rhombohedral BaTiO3 (space group R3m), N substituting for O, 1 in 21 by r²SCAN → lattice constant a 5.689 Å, lattice constant c 7.005 Å, mean distance from the doped site to its 2 nearest neighbours 2.033 Å, change in volume per atom 0.852 %
γ-indium monoselenide (space group R3m, No. 160) by PET-MAD-S 1.6+D3(BJ) (machine-learned potential) → volume 29.2 Å³ per atom